Calculated properties

Task: estimate the MACE-MPA-0 (machine-learned potential) result for Tl substituting for In in MgRh3In2 (P4/mmm) (1 in 8).
Answer: energy of substitution 1.15 eV